Calculated properties

Within r²SCAN on HSE06 geometries, the hydrogen-iron pair (H$_{i}$–Fe$_{i}$) in Si-I (charge +1, spin 1, about Cs symmetry) is found to have a net spin on all the Fe atoms of 2.10 electrons, a net spin on all the H atoms of -0.05 electrons and a net spin on all the Si atoms of -0.05 electrons.